At the SCAN+rVV10 level, Nb2V2B3 in C2/m (on the lattice of Nb2V2C3) shows an average DOS within approximately ±0.2 eV of the Fermi level of 0.364 states/eV per atom. According to rMS-RPBEl, SbY₂ in No. 129 has an average DOS within approximately ±0.2 eV of the Fermi level of 0.771 states/eV per atom. According to HSE06, Al₂CoMnPd₂Ti₂ in No. 115 has an average DOS within approximately ±0.2 eV of the Fermi level of 0.175 states/eV per atom and a spin polarisation in the vicinity of the Fermi level of 62.21 %. At the LDA level, VFeCoAu in Pmmm (remark: doubtful) shows an average DOS within approximately ±0.2 eV of the Fermi level of 0.799 states/eV per atom, a Fermi velocity averaged over the Fermi surface of 2.138 10⁵ m/s, a spin polarisation in the vicinity of the Fermi level of -79.12 % and a maximum atom-resolved spin moment of 1.355 Bohr magnetons. According to PBEsol, InScPt2Ga2 in P-3m1 (at 7.5 GPa) has an average DOS within approximately ±0.2 eV of the Fermi level of 0.425 states/eV per atom. According to HSE06, AsIr₂LaSi in No. 107 has an average DOS within approximately ±0.2 eV of the Fermi level of 0.262 states/eV per atom. At the r2SCAN-L level, hafnium monoxide (HfO) in No. 189 (under uniaxial strain of -1% in the [112̄0] direction) shows an average DOS within approximately ±0.2 eV of the Fermi level of 0.018 states/eV per atom. At the optB88-vdW level, Al₅NbW₂ in No. 123 shows an average DOS within approximately ±0.2 eV of the Fermi level of 0.742 states/eV per atom. At the r2SCAN-L level, Heusler Co₂GaMn in No. 225 shows an average DOS within approximately ±0.2 eV of the Fermi level of 0.588 states/eV per atom, a Fermi velocity averaged over the Fermi surface of 2.071 10⁵ m/s, a spin polarisation in the vicinity of the Fermi level of 53.47 % and a maximum atom-resolved spin moment of 2.803 Bohr magnetons. As measured, it has an ordered moment of 3 μB (L21, for Mn). According to PBEsol+SOC, BMnZn in No. 65 has an average DOS within approximately ±0.2 eV of the Fermi level of 0.664 states/eV per atom, a maximum atom-resolved spin moment of 0.579 Bohr magnetons and a maximum absolute local orbital moment of 0.003 Bohr magnetons. At the r2SCAN level, BiCoSbY₆ in No. 174 ((101̄0) biaxial strain, ε = +1%) (remark: doubtful: the average over energy may be far from the value at the Fermi level itself, and can even change the other way) shows an average DOS within approximately ±0.2 eV of the Fermi level of 1.219 states/eV per atom. According to r2SCAN, Ni₂Pt₆Ta in No. 12 has an average DOS within approximately ±0.2 eV of the Fermi level of 0.905 states/eV per atom. According to PBEsol, B₂Nb₄SeSn in No. 187 has an average DOS within approximately ±0.2 eV of the Fermi level of 0.398 states/eV per atom. According to PBEsol+D3, LiO3 in Imm2 has an average DOS within approximately ±0.2 eV of the Fermi level of 0.190 states/eV per atom and a Fermi velocity averaged over the Fermi surface of 3.519 10⁵ m/s. According to r2SCAN, MoNi₃Pt₄ in No. 139 (under 6 GPa) has an average DOS within approximately ±0.2 eV of the Fermi level of 1.210 states/eV per atom. According to r2SCAN, BaLa₄Y₄ in No. 139 (in the unit cell of BaEu₄Y₄) has an average DOS within approximately ±0.2 eV of the Fermi level of 1.677 states/eV per atom, a Voigt–Reuss–Hill shear modulus of 11.52 GPa, an aggregate Young's modulus Y (VRH) of 29.48 GPa, a C11 of 37.91 GPa, a C12 of 6.29 GPa and a C13 of 21.12 GPa. According to HISS, FeMn₄Ni₄Pt in No. 99 ((001) biaxial strain, ε = -0.8%) has an average DOS within approximately ±0.2 eV of the Fermi level of 0.205 states/eV per atom, a spin polarisation in the vicinity of the Fermi level of 7.44 %, a maximum atom-resolved spin moment of 4.171 Bohr magnetons, a strain-induced change in total energy of 0.649 meV atom⁻¹ and a ⟨σ∥⟩ (tension positive) of -1.147 GPa. At the LDA level, As₅GaSc₂Y₂ in No. 166 shows an average DOS within approximately ±0.2 eV of the Fermi level of 0.246 states/eV per atom. According to PBEsol, Ir₃Ru in No. 221 has an average DOS within approximately ±0.2 eV of the Fermi level of 0.940 states/eV per atom, a Voigt–Reuss–Hill shear modulus of 252.5 GPa, an aggregate Young's modulus Y (VRH) of 620.6 GPa, a C11 of 646.0 GPa, a C12 of 249.2 GPa and a C44 of 296.7 GPa. At the r2SCAN level, La₂MgMoO₆ in No. 148 shows an average DOS within approximately ±0.2 eV of the Fermi level of 0.449 states/eV per atom, a spin polarisation in the vicinity of the Fermi level of 100 % and a maximum atom-resolved spin moment of 1.596 Bohr magnetons. According to LDA+SOC, CdGaMgTi in No. 47 ((010) biaxial strain, ε = -1.5%) has an average DOS within approximately ±0.2 eV of the Fermi level of 0.489 states/eV per atom and a Fermi velocity averaged over the Fermi surface of 4.147 10⁵ m/s. At the HSE06 level, Mg₂Sb₂Zn in No. 72 shows an average DOS within approximately ±0.2 eV of the Fermi level of 0.103 states/eV per atom. At the vdW-DF level, Se₄VZr in No. 10 shows an average DOS within approximately ±0.2 eV of the Fermi level of 0.579 states/eV per atom, a spin polarisation in the vicinity of the Fermi level of 79.76 % and a maximum atom-resolved spin moment of 1.320 Bohr magnetons. According to r2SCAN, Rh3VAs4 in Pm (remark: doubtful: two programs disagree under PBEsol) has an average DOS within approximately ±0.2 eV of the Fermi level of 0.385 states/eV per atom. At the GAM level, AuCuPd₂Sn₂ in No. 156 shows an average DOS within approximately ±0.2 eV of the Fermi level of 0.306 states/eV per atom. According to PBEsol, PdSi₄Zr₄ in No. 12 has an average DOS within approximately ±0.2 eV of the Fermi level of 0.538 states/eV per atom. At the PBEsol level, CdSe in Fm-3m shows an average DOS within approximately ±0.2 eV of the Fermi level of 0.312 states/eV per atom and a Fermi velocity averaged over the Fermi surface of 4.260 10⁵ m/s. According to PBEsol, Mn3Ir4Ga in Pmmm (-0.8% biaxial strain in the (001) plane) (remark: doubtful) has an average DOS within approximately ±0.2 eV of the Fermi level of 0.591 states/eV per atom, a spin polarisation in the vicinity of the Fermi level of 1.38 %, a maximum atom-resolved spin moment of 2.860 Bohr magnetons, a strain-induced change in total energy of 2.348 meV atom⁻¹ and a ⟨σ∥⟩ (tension positive) of -3.590 GPa. According to LDA, CuS₃Sn in No. 148 has an average DOS within approximately ±0.2 eV of the Fermi level of 0.693 states/eV per atom. At the PBEsol level, LaZrAgN in Cmcm (+2% biaxial strain in the (100) plane) shows an average DOS within approximately ±0.2 eV of the Fermi level of 0.637 states/eV per atom, a strain-induced change in total energy of 9.167 meV atom⁻¹ and a ⟨σ∥⟩ (tension positive) of 3.938 GPa. At the AM05 level, Cr₂N₄NbW in No. 156 shows an average DOS within approximately ±0.2 eV of the Fermi level of 0.411 states/eV per atom. According to WC+SOC, CuAuSn in R-3m has an average DOS within approximately ±0.2 eV of the Fermi level of 0.350 states/eV per atom.